DFT results

Task: estimate the LAK on r²SCAN geometries result for an O atom (neighbours Ga at 1.85 Å (which has 4 O), Zn at 1.94 Å (3 O), Zn at 2.02 Å (4 O), Zn at 2.09 Å (3 O); 2.77 Å from the defect) at an O vacancy (charge +1; the missing O was bonded to 4 Zn; nearest metals Zn at 1.9 Å, Zn at 1.9 Å, Zn at 2.1 Å, Zn at 2.8 Å and Ga at 3.3 Å) in amorphous Ga-Zn oxide (Ga:Zn = 1:1) (remark: a learned potential made the glass; this form is never the stable one in HSE06).
Answer: s-like net spin within the atom's PAW radius 0.008 electrons and p-projected spin density integrated over the atomic PAW sphere 0.060 electrons

Task: estimate the binary-encounter-Bethe (BEB) theory on Hartree-Fock orbitals with an ωB97M-V threshold result for gaseous AlH2(iPr) (name: dihydrido(isopropyl)aluminium) (remark: not checked against measurements).
Answer: electron-impact ionization rate constant (Maxwellian EEDF, Te = 2 eV) 3.2e-16 m³/s, electron-impact ionization rate constant (Maxwellian EEDF, Te = 3 eV) 2.6e-15 m³/s, electron-impact ionization rate constant (Maxwellian EEDF, Te = 5 eV) 1.7e-14 m³/s and electron-impact ionization rate constant (Maxwellian EEDF, Te = 10 eV) 8.9e-14 m³/s

Q: What does r²SCAN-D4//PBE0-D3(BJ) give for the gas-phase reaction GaMe2(OiPr) → GaMe2 + OiPr (remark: not checked against measurements)?
A: The reaction enthalpy for bond cleavage at 298 K is 383.1 kJ mol⁻¹.

Q: What does PBEsol + dilute-defect thermodynamics give for a Pt vacancy defect (VPt) in Pt2Al3 [P-3m1] (remark: the same calculation in r2SCAN missed its lab check on diffusion in compounds)?
A: The Arrhenius formation energy at 300 °C at exact stoichiometry is 1.52 eV, the effective formation energy at 300 °C with 0.2 at.% excess Al is 0.51 eV and the effective formation energy at 300 °C with 0.2 at.% excess Pt is 2.73 eV.

Q: What does rev-vdW-DF2 give for Te substituting for S in free-standing monolayer 2H-WS2?
A: The most stable charge state for EF at midgap is 0.00 e.

Task: estimate the HSE result for a substitutional Sn dopant (SnC) in C [Fd-3m].
Answer: highest thermodynamically stable charge state 1 e and lower end of the stable charge-state range 0.00 e

Q: What does DFT-LDA give for polar orthorhombic (Pca21) Hf0.5Zr0.5O2 with Ge on 6.25% of the cation sites ((111) film at 0% biaxial strain, one quasi-random Hf15Zr15Ge2O64 cell, single domain, axis 1 the long one and 3 along the polarization as counted from fluorite) (remark: not checked against measurements)?
A: The effective piezoelectric coefficient d33,f of a clamped film along the film normal is -2.44 pm/V.

Q: What does scalar-relativistic CCSD(T) give for the Mg–W pair (neutral atoms, isolated) (ΔE = E_pair − ΣE_atom, lowest electronic state identified) (remark: not checked against measurements; lacks spin-orbit coupling, which matters here)?
A: The potential energy of interaction with the atoms 1 Å apart is 108.4 eV, the potential energy of interaction with the atoms 1.1 Å apart is 72.19 eV, the potential energy of interaction with the atoms 1.2 Å apart is 47.61 eV, the potential energy of interaction with the atoms 1.3 Å apart is 31.57 eV, the potential energy of interaction with the atoms 1.4 Å apart is 21.49 eV and the potential energy of interaction with the atoms 1.5 Å apart is 15.08 eV.

Task: estimate the r²SCAN+rVV10 result for the reaction Ga (adatom) + Si (top layer) → Ga (top layer) + Si (adatom) (incorporation of an adatom) on clean Si(001)-2×1, strained by +3.0% in its plane (2.51 nm² cell) (remark: a bare dimer is flat rather than buckled in some state; includes a rearrangement of the surface; on this stretched face a flat dimer may be lower).
Answer: average Ga-surface bond length for an adsorbed Ga atom 2.61 Å

Q: What does rev-vdW-DF2 give for the reaction H2O2* → 2 OH* on Ni(111) (remark: not checked against measurements)?
A: The reaction energy relative to isolated adsorbed species, without coadsorbate interactions is -3.62 eV.

Q: What does r²SCAN+rVV10 give for Ru(0001) slab, initially bare, with F surface coverage of 23.8 atoms per square nanometre (0.76 nm² slab cell) (remark: a rebuilt layer, which a real surface needn't reach)?
A: The ⟨q_Bader⟩, added F, CN_Ru = 2 is -0.60 e and the mean F-Ru bond distance for added F coordinated to 2 Ru is 2.058 Å.

Task: estimate the HSE result for Hf incorporated on the In sublattice next to a Zn-on-Ga antisite (HfIn–ZnGa) in InGaZnO4 [P2/m] (no cation disorder, lowest-energy defect geometry at each charge) (remark: not checked against measurements).
Answer: ΔEf (q = 0) at a hydrostatic volume change ΔV/V0 = -1.5% 27 meV, ΔEf (q = 0) at a hydrostatic volume change ΔV/V0 = +1.5% -31 meV, change in defect formation energy at -2% biaxial strain in the (001) plane for charge state 0 52 meV, change in defect formation energy at +2% biaxial strain in the (001) plane for charge state 0 -51 meV, strain-induced shift in formation energy for charge state q = 0, uniaxial stress along [100], ε = -1% 9 meV and strain-induced shift in formation energy for charge state q = 0, uniaxial stress along [100], ε = +1% -10 meV

Task: estimate the a collision-limit estimate on ωB97M(2)//PBE0-D3(BJ) result for the gas-phase reaction B(CH2tBu)Cl2 → BCl2 + CH2tBu (remark: not checked against measurements).
Answer: common logarithm of an upper bound on the high-pressure-limit rate constant in s⁻¹ at 200 °C -27.8, common logarithm of an upper bound on the high-pressure-limit rate constant in s⁻¹ at 300 °C -19.4 and common logarithm of an upper bound on the high-pressure-limit rate constant in s⁻¹ at 400 °C -13.5

Task: estimate the r²SCAN result for the N_O defect in a-Ga-Zn-O (Ga/Zn = 5/1) (O site, d(Ga–O) = 1.86, 1.89, 1.98 Å in the defect-free cell) (remark: a learned potential made the glass; not checked against measurements, and a related check on crystals missed; the RPA puts such levels lower in energy; one site in one model; may include the glass's own relaxation).
Answer: (−/+) defect level below the bottom of the conduction band 1.54 eV

Task: estimate the transition-state theory on optB88-vdW//r²SCAN+rVV10 result for tricarbonyl(trimethylenemethane)ruthenium adsorbed on a full inhibitor layer of (dimethylamino)trimethylsilane (bound by SiMe3(NMe2) + H* → SiC3H9* + C2H7N; 3.4 per nm²), less one molecule per cell, on amorphous TiO2 with 4.1 OH/nm² (in-plane cell area 1.46 nm²) (remark: not checked against measurements; one patch of a glass that a learned potential made; with estimated vibrations).
Answer: Arrhenius desorption activation energy of the intact molecule at 250 °C 0.65 eV, log10 of the molecular desorption rate constant in s⁻¹ at 150 °C 9.8, log10 of the molecular desorption rate constant in s⁻¹ at 250 °C 11.3 and log10 of the molecular desorption rate constant in s⁻¹ at 350 °C 12.3

Task: estimate the PBEsol on HSE06 geometries result for N incorporated on the O sublattice (NO) in monoclinic HfO2 [P2_1/c] (charge +2, spin 1/2, on the O site with 3 Hf at a mean 2.08 Å, about C1 symmetry, nucleus: Hf with 7 O at 2.03 to 2.26 Å, 3.09 Å from the atom with the most spin).
Answer: Voronoi atomic spin population ρ 0.012 electrons

Q: What does r²SCAN-D4//ωB97X-D3(BJ) give for the gas-phase dissociative ionization e⁻ + SnCl2(NHMe2) → SnCl(NHMe2) + Cl⁺ + 2 e⁻ (remark: not checked against measurements)?
A: The 0 K thermochemical limit for the reaction is 17.22 eV.

Q: What does RPBE//rev-vdW-DF2 give for the reaction cyclo[C(CH3)(SiCl3)CHCHCHCH]* → cyclo[C(CH3)(SiCl2)CHCHCHCH]* + Cl* on Si-terminated PtSi(011) (axes b < a < c)?
A: The activation energy (Ea) relative to the adsorbed reactant state is 1.02 eV and the TS energy vs. gas-phase reactant is 0.65 eV.

Task: estimate the DFT-LDA result for Sr2HfO4 (Ruddlesden-Popper) (pseudomorphic (001) layer, equibiaxial strain 0%, crystal symmetry P42/ncm) (remark: not checked against measurements).
Answer: theoretical bandgap 3.6 eV

Task: estimate the r²SCAN+rVV10//rev-vdW-DF2 result for MoF6* + AlH3* → MoF5* + AlH3F* on Mo(110) (remark: the same calculation in rev-vdW-DF2 missed its lab check; an adsorbed state has a lower form, perhaps behind a barrier; only an estimate, as no saddle converged; a reactant or product has no intact minimum; further bonds break past the saddle).
Answer: E_act vs. separately adsorbed reactants 1.38 eV

Q: What does GGA-PBEsol give for wurtzite AlN with 12.5% Mg and 4.17% Mo on the cation sublattice (zero stress, single Al40Mg6Mo2N48 SQS, homogeneous polarization switching via the nonpolar h-BN-like phase) (remark: not checked against measurements)?
A: The ΔEsw (switching barrier) is 109.7 meV per formula unit, the E_reversed − E_initial (dopants fixed in place) is 2.9 meV per formula unit and the Ps along c (ΔP/2) is 125.0 μC/cm2.

Q: What does rev-vdW-DF2 with spin-orbit coupling give for a stack of WS2, MoS2 and WS2 (bottom to top) in AbA CaC AcA stacking (sites lettered from the bottom, anions in capitals, strained to a common lattice) (remark: not checked against measurements)?
A: The VBM at Γ relative to the vacuum level above is -5.490 eV, the layer-resolved VBM weight (layer 1, numbered bottom to top) is 33 %, the layer-resolved VBM weight (layer 2, numbered bottom to top) is 50 %, the layer-resolved VBM weight (layer 3, numbered bottom to top) is 17 %, the CBM energy at 0.53 of the distance from Γ to K, referenced to the top-surface vacuum level is -4.413 eV and the layer 1 character of the conduction-band minimum (bottom layer = 1) is 15 %.

Task: estimate the rev-vdW-DF2 on r²SCAN+rVV10 geometries result for one Hf atom on defect-free freestanding single-layer 1H-MoS2 (remark: not checked against measurements; a trap on the path costs more to leave; assumes that the spin changes freely).
Answer: penetration barrier through the sheet from the landing site 2.41 eV

Task: estimate the r²SCAN+rVV10 result for I-exchanged Si(100)-(2×1):H (one H per dimer atom) with 0.8 H per nm² converted to I (1.18 nm² slab cell) (remark: this method missed its lab check on level shifts).
Answer: vacuum level shift relative to the unmodified surface, referenced to the electrostatic potential deep in the slab 0.19 eV

Task: estimate the r²SCAN+rVV10 result for a shorted capacitor of wurtzite Ga0.67Sc0.33N (0001) between N-ended NbN(111) electrodes (8 cation planes thick, ordered alloy with zigzag chains of the rarer cation, rock-salt NbN strained to fit the film, abrupt single-domain model) (remark: the same calculation in HSE06 missed its lab check; the electrode is strained by up to 6.2%; an electrode reconstructed).
Answer: electron injection barrier at the electrode from which the polarization points away 1.98 eV, electron Schottky barrier height with polarization pointing toward the interface 1.45 eV, hole Schottky barrier height with polarization pointing away from the interface 1.48 eV and φBp at the interface where P points from the film into the electrode 2.01 eV

Task: estimate the GGA-PBEsol result for TiO2 in the rutile structure with Y on 2 of the Ti sites and 1 O site left vacant in 8 formula units (epitaxial (001) film at -2% biaxial strain, lowest in energy of the configurations tested, Imm2, referred to ideal rutile axes, a ≤ b, mechanically clamped monodomain at 0 K) (remark: the same calculation in r2SCAN+rVV10 missed its lab check; undoped rutile TiO2 comes out much too soft).
Answer: ΔD/(ε0 ΔE) normal to the film between E = ±1 MV/cm 57.8, out-of-plane induced polarization at 1 MV/cm 5.03 μC/cm2 and electrostatic energy density stored at 1 MV/cm along the film normal 2.50 J/cm³

Q: What does ωB97M(2) with measured sublimation enthalpies and rev-vdW-DF2's formation energy of the solid give for the reaction Ir(CH2CHCH2)3(g) + Al(C2H5)3(g) → IrAl(s) + 15/2 C2H4(g) (remark: the same calculation in ωB97M-V missed its lab check)?
A: The heat of reaction at 298 K (ΔH) is 1.37 eV.

Q: What does TASK on r²SCAN geometries give for heavily doped Si (Fd-3m) with Al substituting for 0.781% of the host atoms (3.9×10²⁰ cm⁻³) (without spin-orbit coupling, periodic arrangement of neutral dopant atoms, undoped bulk r2SCAN cell dimensions) (remark: the same calculation in HSE06 missed its lab check)?
A: The theoretical bandgap shift of the undoped host with the same number of holes and a uniform compensating background is 0.009 eV, the optical effective mass of the undoped host with the same number of holes in a jellium background is 0.314 m0 and the unscreened free-carrier plasma energy of the dopant-free host under p-type jellium doping to the same carrier concentration is 1.30 eV.

Q: What does RPBE + Boltzmann transport with electron-phonon scattering give for La3Al [Pm-3m] (remark: the same calculation in r2SCAN missed its lab check; the lattice has imaginary phonons at 295 K in one or more functionals; the mean free path is too short for Boltzmann transport to be reliable)?
A: The phonon-limited electrical resistivity at 295 K is 123 μΩ-cm and the phonon-limited electron mean free path at 295 K, calculated as ρλ divided by the phonon-limited resistivity is 0.972 nm.

Q: What does transition-state theory on ωB97M-V//r²SCAN+rVV10 give for the reaction O-H* + Ru(EtCp)(NC4H4) → O-Ru(NC4H4)* + EtCpH (Ru(EtCp)(NC4H4) = (ethylcyclopentadienyl)(pyrrolyl)ruthenium) on amorphous Ta2O5 with 4.7 OH per nm² (1.27 nm² cell, gas at 10 Pa) (remark: r2SCAN+rVV10 missed its lab check on sticking probabilities; one patch of a glass that a learned potential made; the slab has a lower form; with estimated vibrations)?
A: The log10 of the first-order rate constant for reaction of the adsorbed species, in s⁻¹, at 250 °C is -11.1.

Task: estimate the LAK on r²SCAN geometries result for a Zn atom (bonded to 4 O at 1.92 to 2.11 Å) in amorphous In-Ga-Zn oxide (In:Ga:Zn = 3:1:1) (defect-free, quenched sample 3) (remark: such values missed their lab check; a learned potential made the glass).
Answer: C_Q(⁶⁷Zn) -30.9 MHz

Q: What does B2GP-PLYP-D3(BJ)//ωB97X-D3(BJ) give for the gas-phase ion-pair formation e⁻ + Sn(NEtMe)3 → Sn(NEtMe)2⁻ + NEtMe⁺ (rearranged) + e⁻ (remark: not checked against measurements)?
A: The 0 K thermochemical limit for the reaction is 5.52 eV.